First-principles data

gaseous As(OH)(OiPr)2⁻, doublet, in loosely held pieces, anion of: hydroxydiisopropoxyarsine / ωB97X-D3(BJ) / Hirshfeld charge on As 0.03 e / Hirshfeld atomic spin population of arsenic 0.70